When SrAuZnSi2 (No. 119) is calculated with DFT-PBEsol (remark: without LO-TO splitting), the highest phonon wavenumber at q = 0 (without LO–TO splitting) is 407 1/cm.

When Ta2HfNbC2 (No. 2) is calculated with SevenNet-l3i5 (machine-learned potential), the incompressibility is 216 GPa.

When TiNiGe (Pnma) is calculated with DFT-PBEsol (remark: without LO-TO splitting), the highest phonon wavenumber at q = 0 (without LO–TO splitting) is 318 1/cm.

We ran BEEF-vdW on BaMg2Au2 (No. 139) and found that its DOS within ~0.2 eV of E_F is 0.453 states/eV per atom.